r2SCAN predicts that zirconium germanate (ZrGeO4) in C2/m has a formation energy per atom of -2.67 eV/atom.
AM05 predicts that Hf2Sb3Sn in P-4m2 has a N(E) within ~0.2 eV of EF of 0.373 states/eV per atom.
r2SCAN gives C3F3La2O9Y in Amm2 an ω_max(Γ) of the simulation cell of 1476 cm-1.
TM predicts that AlB2-type scandium diboride in P6/mmm (biaxial ε∥ = +1.6%, (0001) plane) has a N(E) within ~0.2 eV of EF of 0.297 states/eV per atom, an average Fermi velocity of 6.133 10⁵ m/s, a strain energy Es of 8.071 meV per atom and an average in-plane normal stress (+ tensile, − compressive) of 8.246 GPa.
rMS-RPBEl gives LiCa2AsO in P4/mmm a calculated energy band gap of 0.75 eV.
r2SCAN+rVV10 gives BrI5MnRb2 in I4mm a N(E) within ~0.2 eV of EF of 0.327 states/eV per atom, a degree of spin polarisation around EF of 35.18 % and a largest single-site spin moment (m_max) of 3.657 μB.
r2SCAN+rVV10 predicts that AgPt3 in P4/mmm has a formation energy per atom of 0.02 eV/atom.
r2SCAN+rVV10 predicts that Hg6SeTe5 in Pmm2 has a calculated energy band gap of 0.00 eV.